At the SevenNet-l3i5 (machine-learned potential) level, Nb$_{2}$CrMn (Fm$\bar{3}$m, cubic) shows a Voigt–Reuss–Hill shear modulus of 39.29 GPa, a VRH-averaged elastic modulus E of 111.9 GPa, a C$_{11}$ of 317.0 GPa, a C$_{12}$ of 208.2 GPa, a C$_{44}$ of 31.55 GPa and a ν (Hill average) of 0.424. At the GFN1-xTB (tight binding) level, AlB$_{4}$N$_{5}$ (I$\bar{4}$m2, tetragonal) shows a Voigt–Reuss–Hill shear modulus of 222.4 GPa, a VRH-averaged elastic modulus E of 534.2 GPa, a C$_{11}$ of 669.8 GPa, a C$_{12}$ of 65.28 GPa and a C$_{13}$ of 165.0 GPa. At the MACE-MPA-0 (machine-learned potential) level, V$_{2}$PdPtGe$_{2}$ (Pmc2$_{1}$, orthorhombic) (remark: not the ground state) shows a Voigt–Reuss–Hill shear modulus of 63.05 GPa, a VRH-averaged elastic modulus E of 167.8 GPa, a ν (Hill average) of 0.331, a longitudinal wave velocity of the polycrystalline aggregate of 4.939 km/s, a polycrystalline transverse sound velocity of 2.483 km/s and a Debye temperature from elastic constants of 337.3 K. According to PET-OMAD-S+D3(BJ) (machine-learned potential), Mg3Cd2S2Te3 (Cm) has a Voigt–Reuss–Hill shear modulus of 13.63 GPa, a VRH-averaged elastic modulus E of 37.25 GPa, a ν (Hill average) of 0.366, a longitudinal wave velocity of the polycrystalline aggregate of 3.827 km/s, a polycrystalline transverse sound velocity of 1.758 km/s and a Debye temperature from elastic constants of 194.1 K. According to PBEsol, Zn$_{3}$CuSe$_{4}$ (P$\bar{4}$3m, cubic) has a Voigt–Reuss–Hill shear modulus of 20.70 GPa, a VRH-averaged elastic modulus E of 56.32 GPa, a C$_{11}$ of 83.20 GPa, a C$_{12}$ of 58.95 GPa, a C$_{44}$ of 29.63 GPa and a ν (Hill average) of 0.360. At the HSE06 level, SrBiFeSnO$_{6}$ (R3, rhombohedral) (remark: not the ground state) shows a Voigt–Reuss–Hill shear modulus of 69.52 GPa, a VRH-averaged elastic modulus E of 179.0 GPa, a C$_{11}$ of 256.0 GPa, a C$_{12}$ of 125.5 GPa, a C$_{13}$ of 75.29 GPa and a C$_{33}$ of 215.9 GPa. At the MACE-MPA-0 (machine-learned potential) level, LaRuN2 (P3121) shows a Voigt–Reuss–Hill shear modulus of 31.35 GPa, a VRH-averaged elastic modulus E of 84.56 GPa, a C$_{11}$ of 137.4 GPa, a C$_{12}$ of 66.27 GPa, a C$_{13}$ of 78.96 GPa and a C$_{33}$ of 115.0 GPa. At the PET-OMAD-S (machine-learned potential) level, ordered Zr$_{0.5}$Ti$_{0.5}$WC$_{2}$ (C2/m, monoclinic) shows a Voigt–Reuss–Hill shear modulus of 178.1 GPa, a VRH-averaged elastic modulus E of 441.8 GPa, a ν (Hill average) of 0.241, a longitudinal wave velocity of the polycrystalline aggregate of 6.956 km/s, a polycrystalline transverse sound velocity of 4.065 km/s and a Debye temperature from elastic constants of 609.3 K. At the MACE-MPA-0 (machine-learned potential) level, Sc$_{3}$As$_{2}$Bi (P6$_{3}$/mmc, hexagonal) shows a Voigt–Reuss–Hill shear modulus of 45.70 GPa, a VRH-averaged elastic modulus E of 114.2 GPa, a C$_{11}$ of 123.7 GPa, a C$_{12}$ of 45.43 GPa, a C$_{13}$ of 55.44 GPa and a C$_{33}$ of 125.4 GPa. According to EAM (force field), Co$_{5}$Pt$_{4}$ (I4/mmm, tetragonal) has a Voigt–Reuss–Hill shear modulus of 62.91 GPa, a VRH-averaged elastic modulus E of 172.4 GPa, a C$_{11}$ of 323.2 GPa, a C$_{12}$ of 134.9 GPa, a C$_{13}$ of 197.0 GPa and a C$_{33}$ of 286.3 GPa. At the SevenNet-0 (machine-learned potential) level, SrHOI (P63mc) shows a Voigt–Reuss–Hill shear modulus of 13.11 GPa, a VRH-averaged elastic modulus E of 34.52 GPa, a C$_{11}$ of 56.67 GPa, a C$_{12}$ of 24.57 GPa, a C$_{13}$ of 15.88 GPa and a C$_{33}$ of 56.44 GPa. At the PBEsol level, RbNaGeF6 (P312) shows a Voigt–Reuss–Hill shear modulus of 10.50 GPa, a VRH-averaged elastic modulus E of 27.56 GPa, a C$_{11}$ of 45.04 GPa, a C$_{12}$ of 24.53 GPa and a C$_{13}$ of 15.86 GPa. At the MACE-MPA-0 (machine-learned potential) level, NaNbO$_{2}$ (P$\bar{6}$m2, hexagonal) shows a Voigt–Reuss–Hill shear modulus of 60.78 GPa, a VRH-averaged elastic modulus E of 159.3 GPa, a C$_{11}$ of 324.0 GPa, a C$_{12}$ of 119.8 GPa, a C$_{13}$ of 34.97 GPa and a C$_{33}$ of 259.7 GPa. At the PET-MAD-S 1.6 (machine-learned potential) level, Ag$_{2}$CdSiSe$_{4}$ (I$\bar{4}$2m, tetragonal) shows a Voigt–Reuss–Hill shear modulus of 14.58 GPa, a VRH-averaged elastic modulus E of 39.99 GPa, a C$_{11}$ of 62.98 GPa, a C$_{12}$ of 46.17 GPa, a C$_{13}$ of 44.70 GPa and a C$_{33}$ of 69.31 GPa. According to PET-OMat-S (machine-learned potential), Na$_{2}$AlScTe$_{4}$ (P2/m, monoclinic) has a Voigt–Reuss–Hill shear modulus of 19.06 GPa, a VRH-averaged elastic modulus E of 47.97 GPa, a ν (Hill average) of 0.259, a longitudinal wave velocity of the polycrystalline aggregate of 3.591 km/s, a polycrystalline transverse sound velocity of 2.049 km/s and a Debye temperature from elastic constants of 221.4 K. According to PET-MAD-S 1.6+D3(BJ) (machine-learned potential), NaCdF$_{3}$ (Pm$\bar{3}$m, cubic) has a Voigt–Reuss–Hill shear modulus of 22.09 GPa, a VRH-averaged elastic modulus E of 59.82 GPa, a C$_{11}$ of 143.6 GPa, a C$_{12}$ of 30.87 GPa, a C$_{44}$ of 10.37 GPa and a ν (Hill average) of 0.354. At the SevenNet-0 (machine-learned potential) level, Sr$_{5}$Bi$_{2}$OSe (P4/mmm, tetragonal) shows a Voigt–Reuss–Hill shear modulus of 8.64 GPa, a VRH-averaged elastic modulus E of 23.99 GPa, a C$_{11}$ of 71.31 GPa, a C$_{12}$ of 26.90 GPa, a C$_{13}$ of 18.66 GPa and a C$_{33}$ of 55.42 GPa. According to PET-OMat-S (machine-learned potential), MgCoNi$_{2}$B (P4/mmm, tetragonal) has a Voigt–Reuss–Hill shear modulus of 83.07 GPa, a VRH-averaged elastic modulus E of 212.8 GPa, a C$_{11}$ of 344.7 GPa, a C$_{12}$ of 65.17 GPa, a C$_{13}$ of 68.38 GPa and a C$_{33}$ of 364.0 GPa. According to MACE-MPA-0 (machine-learned potential), Ru$_{3}$Ir$_{2}$Co$_{2}$ (R$\bar{3}$m, rhombohedral) has a Voigt–Reuss–Hill shear modulus of 162.9 GPa, a VRH-averaged elastic modulus E of 410.4 GPa, a C$_{11}$ of 582.3 GPa, a C$_{12}$ of 203.9 GPa, a C$_{13}$ of 137.4 GPa and a C$_{33}$ of 467.7 GPa. At the r2SCAN level, Sr$_{2}$PbO$_{2}$S$_{2}$ (C2/m, monoclinic) shows a Voigt–Reuss–Hill shear modulus of 26.35 GPa, a VRH-averaged elastic modulus E of 69.00 GPa, a ν (Hill average) of 0.309, a longitudinal wave velocity of the polycrystalline aggregate of 4.198 km/s and a polycrystalline transverse sound velocity of 2.207 km/s. According to PET-OMat-S (machine-learned potential), Co2Ag2Cu3 (I4mm) has a Voigt–Reuss–Hill shear modulus of 45.26 GPa, a VRH-averaged elastic modulus E of 121.8 GPa, a C$_{11}$ of 214.9 GPa, a C$_{12}$ of 75.33 GPa, a C$_{13}$ of 113.0 GPa and a C$_{33}$ of 151.2 GPa. According to r2SCAN, ordered In$_{0.4}$Al$_{0.6}$As$_{0.8}$Sb$_{0.2}$ (Imm2, orthorhombic) has a Voigt–Reuss–Hill shear modulus of 35.04 GPa, a VRH-averaged elastic modulus E of 88.96 GPa, a ν (Hill average) of 0.269, an empirically predicted hardness H$_{V}$ of 5.291 GPa and a longitudinal wave velocity of the polycrystalline aggregate of 4.890 km/s. At the SevenNet-0 (machine-learned potential) level, CoAgNi5 (R3m) shows a Voigt–Reuss–Hill shear modulus of 55.79 GPa, a VRH-averaged elastic modulus E of 150.4 GPa, a C$_{11}$ of 272.0 GPa, a C$_{12}$ of 141.3 GPa, a C$_{13}$ of 91.80 GPa and a C$_{33}$ of 291.1 GPa. At the PET-OMat-S (machine-learned potential) level, MnFe$_{3}$Ni$_{12}$ (P4/mmm, tetragonal) shows a Voigt–Reuss–Hill shear modulus of 94.21 GPa, a VRH-averaged elastic modulus E of 237.8 GPa, a C$_{11}$ of 241.1 GPa, a C$_{12}$ of 128.2 GPa, a C$_{13}$ of 129.6 GPa and a C$_{33}$ of 241.2 GPa.